Computed values

Within r²SCAN+rVV10//rev-vdW-DF2, the elementary step NiCl2* → NiCl* + Cl* on NiSi(111) (Ni/Si termination, Si precoverage 2.6 nm⁻²) (1.16 nm² cell) (remark: this method puts whole depositions too far uphill; it may split as it lands) is found to have a reaction energy (each species adsorbed separately) of -0.63 eV. A nearest-neighbor N_C–Mg_Si pair in 4H-silicon carbide (in its lowest form at each charge) was studied in DD-r²SCAN (remark: not checked against measurements), where its transition level above valence band (+1/0) equals 0.44 eV, its pressure coefficient of the transition level's height above the valence band (+1/0) equals 0 meV/GPa and its pressure coefficient of the transition level's depth below the conduction band (+1/0) equals 3 meV/GPa. Within r2SCAN, a substrate-free layer, 1.09 nm thick, parallel to the (110) plane of tetragonal Al3Ru2 (space group I4/mmm, #139) (5 atomic layers, 300 K, current along [1-1-1]) (remark: not checked against measurements) is found to have a ballistic conductance per width (Fermi level shifted by -0.2 eV) of 4.13 G₀/nm, a ballistic conductance per width (Fermi level shifted by -0.1 eV) of 4.64 G₀/nm, a ballistic conductance per width (Fermi level shifted by +0.1 eV) of 5.18 G₀/nm and a ballistic conductance per width (Fermi level shifted by +0.2 eV) of 5.39 G₀/nm. Within r2SCAN, a vanadium dopant on a Te site in alpha-tellurium dioxide (space group P4_12_12, #92) (remark: this charge state isn't settled) is found to have a distance from the V atom to its nearest neighbour, O (charge -1) of 1.81 Å and a displacement of the V atom from the lattice site (charge -1) of 0.27 Å. CdSe (space group F-43m) (in shear on (111) along [11-2], other stresses relaxed) was studied in r2SCAN, where its strain normal to the plane (at 21% shear strain) equals -1.0 %, its strain normal to the plane (at 24.5% shear strain) equals -1.4 %, its strain normal to the plane (at 28% shear strain) equals -1.9 %, its strain normal to the plane (at 31.5% shear strain) equals -2.4 %, its strain normal to the plane (at 35% shear strain) equals -2.9 % and its strain normal to the plane (at 38.5% shear strain) equals -3.4 %. the aqueous cleavage of the Si-O bond of Si(CH3)(OCH3)(CH2OC(O)(C(CH3)(=CH2)))-OCH3 by acid hydrolysis with H3O⁺ (3 further explicit waters, etchant at 1 mol/L, associative path) was studied in ωB97M-V/SMD//B3LYP-D4 (remark: this method missed its lab check), where its Gibbs energy of the product complex relative to the separated reactants (25 °C) equals 22.9 kJ/mol. Within r²SCAN+rVV10, a free-standing (111) film of 6 cation layers cut from polar orthorhombic (Pca21) ZrO2 (polar axis c, 1×2 cell, with 2 × (OH⁻ added on the positive face and H⁺ added on the negative face), doped with 2 Al for Zr and 1 O vacancy per 92 Å² cell, dopants in the outermost cation layer at the polarization's negative face) (remark: not checked against measurements; includes a lasting rearrangement of the host) is found to have a solution energy (taking up corundum and giving off monoclinic ZrO2) of 0.585 eV per Al. a nitrogen dangling bond with two Si neighbours and one Ga neighbour plus an added H atom, near the interface of Si3N4 grown on the polar faces of GaN (1.1 Å into the amorphous Si3N4 from interface 1, the Ga face, (0001), of GaN against Si3N4) was studied in r2SCAN (remark: one site in one model; this method missed its lab check), where its N-H bond length (charge state 0) equals 1.033 Å, its harmonic N-H stretch wavenumber (charge state 0) equals 3089 cm-1, its anharmonic N-H stretch wavenumber (charge state 0) equals 2820 cm-1, its harmonic N-D stretch wavenumber (charge state 0) equals 2257 cm-1 and its anharmonic N-D stretch wavenumber (charge state 0) equals 2115 cm-1. The recoil ejection of H from the surface of (100)-oriented Si (2×1 reconstruction, starting termination of one H per dimer atom, subsequent HCl uptake of 1.7 nm⁻²) (kick along the outward normal to the H atom, which has 1 H-Si bond to the surface and lies 0.56 Å below the highest atom, 1.18 nm² cell at 0 K) was studied in r²SCAN+rVV10 on r²SCAN geometries (remark: the same calculation in r2SCAN missed its lab check on differences between elements' cohesive energies), where its frozen-atom removal energy (to take neutral H far away with every atom frozen) equals 3.52 eV. Within r2SCAN, a nearest-neighbor C_B–Be_B pair in cubic boron nitride (space group F-43m, #216) (charge 0) (remark: such values missed their lab check, which had only other elements) is found to have an initial-state B 1s binding-energy shift from the perfect crystal (mean over 2 atoms 2.2 Å from the defect's centre, the lower in value of 2 sorts there) of 0.01 eV, an initial-state B 1s binding-energy shift from the perfect crystal (mean over 2 atoms 2.2 Å from the defect's centre, the higher in value of 2 sorts there) of 0.08 eV, an initial-state B 1s binding-energy shift from the perfect crystal (mean over 2 atoms 3.4 Å from the defect's centre, the lower in value of 2 sorts there) of -0.30 eV, an initial-state B 1s binding-energy shift from the perfect crystal (one atom 3.4 Å from the defect's centre, the higher in value of 2 sorts there) of 0.31 eV and an initial-state B 1s binding-energy shift from the perfect crystal (one atom 3.8 Å from the defect's centre) of -0.32 eV. the reaction in water in which H2O2, acting with HCl, oxidizes the Si–Ge bond of SiH(GeH3)(OH)-GeH3 (a molecular model of SiGe) (3 further explicit waters, etchant at 1 mol/L, its parts already together, multistep oxidation) was studied in r²SCAN-D4/SMD//B3LYP-D4 (remark: this method missed its lab check; the change with temperature is unreliable; ωB97M-V's barriers for Ge and SiGe are far above those from measured etch rates), where its log10 of the Eyring rate per bond in s⁻¹ (80 °C, 1 mol/L of preassociated etchant) equals 3.4. Within HSE06 (relaxed in HSE06), oxygen interstitial (O_i) in a-In-Ga-Zn-O with In:Ga:Zn = 4:1:1 (remark: a learned potential made the glass; not checked against measurements; it may sooner change its charge at most sites; a lower hop is often missed) is found to have a standard deviation over sites of the lowest single-hop barrier (charge -2, the spare oxide ion moves on) of 0.41 eV. a shorted capacitor of polar (Pca21) Hf0.5Zr0.5O2 (001) on Ti-ended TiN(111) and under Pd(111) (8 cation planes thick, ordered alloy, rock-salt TiN and fcc Pd strained to fit the film, abrupt single-domain model, polarization counted from cubic fluorite, at the top electrode) was studied in spin-polarized r²SCAN+rVV10 on geometries relaxed without spin (remark: the same calculation in r2SCAN+rVV10 missed its lab check; the top electrode is strained by up to 5.4%; includes any change in the interface's bonding), where its change in the electron barrier on polarization switching (pointing away from the electrode minus toward it) equals -1.30 eV. Within r2SCAN, a regular silicon–oxygen bond near the interface of SiO2 on GaN(1-100) (1.3 Å into the amorphous SiO2 from interface 1, total charge 0, reaction: among the atoms of Si-O + a free H atom, a step that forms O-H) (remark: one path at one site in one model; not checked against measurements) is found to have an energy of the initial state relative to the neutral site alone and a free H atom of 0.00 eV. the surface step SiH4* + Cl* → SiH3* + HCl* on the Si-terminated CoSi2(111) surface carrying 9.9 preadsorbed Cl per nm² (1.12 nm² cell) was studied in harmonic transition-state theory on optB88-vdW//rev-vdW-DF2 (remark: the same calculation in rev-vdW-DF2 missed its lab check on clean surfaces' barriers; the surface itself rearranges; the layer rearranges into a lower form than its reference; the layer has a lower arrangement that the search missed; the barrier may be too high, as the path starts above the reactants' lowest state; the layer rearranges into a higher form than its reference, and a lower one may exist; may include a further rebuilding of the surface), where its log10 of the forward rate constant in s⁻¹ (200 °C, per site at unit coverages) equals -17.2, its log10 of the forward rate constant in s⁻¹ (300 °C, per site at unit coverages) equals -12.4 and its log10 of the forward rate constant in s⁻¹ (400 °C, per site at unit coverages) equals -9.1. Si on C's site near the interface of SiO2 on 4H-SiC(1-100) (2.1 Å into the 4H-SiC from interface 2, at a site bonded to 4 Si) was studied in HISS (remark: one site in one model; a metastable level in HSE06; includes a wider rearrangement of the stack; its depth differs with its charge; the same calculation in HSE06 missed its lab check), where its transition level above valence band of 4H-SiC (+3/+2) equals 0.17 eV and its transition level above valence band of 4H-SiC (+2/+1) equals 1.41 eV.